Task: estimate the DFT (PBEsol) result for a Pd dopant on a Mn site in MnAl6 [#63] (site fraction 1/6).
Answer: density of states within about 0.4 eV of the Fermi energy 0.318 states/eV per atom

Q: What does r2SCAN meta-GGA give for a neutral vacant Co site in TiCoSi [#129] (24-atom supercell)?
A: The density of states within about 0.4 eV of the Fermi energy is 0.673 states/eV per atom.

Q: What does r2SCAN+SOC give for Zr3CN2 [#187]?
A: The density of states within about 0.4 eV of the Fermi energy is 0.248 states/eV per atom.

Q: What does SOGGA give for a Fe dopant on a Cu site in RhCu2Al4 [#65] (site fraction 1/8)?
A: The density of states within about 0.4 eV of the Fermi energy is 0.305 states/eV per atom and the spin polarization around the Fermi energy is -0.96 %.

Task: estimate the optPBE-vdW result for a neutral vacant Sn site in Nb2CuSn [#123] (32-atom supercell).
Answer: density of states within about 0.4 eV of the Fermi energy 0.620 states/eV per atom

Q: What does DFT-LDA give for Zr2O [#164]?
A: The density of states within about 0.4 eV of the Fermi energy is 0.409 states/eV per atom.

Task: estimate the HSE06 hybrid DFT result for RhPt5 [#123].
Answer: density of states within about 0.4 eV of the Fermi energy 1.092 states/eV per atom

Task: estimate the HSE12s result for In substituting for Al in V2Ir3Al [P4/mmm] (1 in 4).
Answer: density of states within about 0.4 eV of the Fermi energy 0.599 states/eV per atom

Q: What does HSE12 give for a neutral Cu-on-Sb antisite in EuCuSb [#194] (24-atom supercell) (remark: doubtful)?
A: The density of states within about 0.4 eV of the Fermi energy is 0.133 states/eV per atom.

Q: What does HSE06 hybrid DFT give for a Cu dopant on a Pd site in Ca5Pd2Ge [#69] (site fraction 1/8)?
A: The density of states within about 0.4 eV of the Fermi energy is 0.447 states/eV per atom.

Task: estimate the r2SCAN+D3(BJ)-ATM result for NbSe2 [#8].
Answer: density of states within about 0.4 eV of the Fermi energy 0.714 states/eV per atom

Task: estimate the HSE06 hybrid DFT result for Ca2Pt3ZnSi4 [#115].
Answer: density of states within about 0.4 eV of the Fermi energy 0.311 states/eV per atom

Q: What does SG4 give for an Ag dopant on a Pt site in PtPd3P [#12] (site fraction 1/6)?
A: The density of states within about 0.4 eV of the Fermi energy is 0.460 states/eV per atom.

Q: What does HSE12+SOC give for a neutral O vacancy (site 1 of 3) in CaRuBi2O8 [P2/m] (24-atom cell)?
A: The density of states within about 0.4 eV of the Fermi energy is 0.179 states/eV per atom.

Q: What does WC give for Ni substituting for Zn (next to 4 Au and 4 Rh) in Rh3AuZn4 [Pmmm] (1 in 16)?
A: The density of states within about 0.4 eV of the Fermi energy is 0.519 states/eV per atom.

Task: estimate the r2SCAN-L result for a neutral vacant Zr site (site 3 of 3) in Zr5P2S4 [#166] (33-atom supercell).
Answer: density of states within about 0.4 eV of the Fermi energy 0.461 states/eV per atom

Q: What does DFT (PBEsol) give for Co5PtAl2 [#38]?
A: The density of states within about 0.4 eV of the Fermi energy is 1.204 states/eV per atom, the spin polarization around the Fermi energy is -64.70 % and the maximum atom-resolved spin moment is 1.374 Bohr magnetons.

Task: estimate the rVV10 result for a vanadium dopant on a Ta site (site 1 of 2) in Ta2WMoS8 [#156] (site fraction 1/6) (remark: doubtful: the run may have ended in a false, metastable or unconverged electronic or spin state).
Answer: density of states within about 0.4 eV of the Fermi energy 0.297 states/eV per atom, spin polarization around the Fermi energy -4.93 % and net spin magnetic moment per cell 1.546 Bohr magnetons

Task: estimate the HISS result for Zn substituting for Au in LaAuCuGa2 [Cmme] (1 in 6).
Answer: density of states within about 0.4 eV of the Fermi energy 0.406 states/eV per atom

Q: What does HSE06 hybrid DFT give for an In dopant on a Pd site (10-fold site) in HfPdGa [#190] (site fraction 1/12)?
A: The density of states within about 0.4 eV of the Fermi energy is 0.254 states/eV per atom.

Q: What does mBEEF give for Cl substituting for O (next to 4 La) in La2Ir2O7 [Fd-3m] (1 in 28)?
A: The density of states within about 0.4 eV of the Fermi energy is 0.395 states/eV per atom.

Q: What does HSE06 hybrid DFT give for a Hf dopant on a La site (site 2 of 5) in MgLa12In3 [#123] (4.17% Hf doping) (remark: doubtful: the cells may differ in a second way, such as a distortion that only some of them made, so their differences needn't come from the stated change)?
A: The density of states within about 0.4 eV of the Fermi energy is 0.967 states/eV per atom.

Task: estimate the r2SCAN meta-GGA result for a Zn dopant on a Ga site in LaCo4Ga [#187] (site fraction 1/6).
Answer: density of states within about 0.4 eV of the Fermi energy 0.935 states/eV per atom, spin polarization around the Fermi energy -55.04 %, net spin magnetic moment per cell 32.75 Bohr magnetons and maximum atom-resolved spin moment 1.815 Bohr magnetons

Q: What does rev-vdW-DF2 give for Rh16Al15Sb [#225]?
A: The density of states within about 0.4 eV of the Fermi energy is 0.491 states/eV per atom.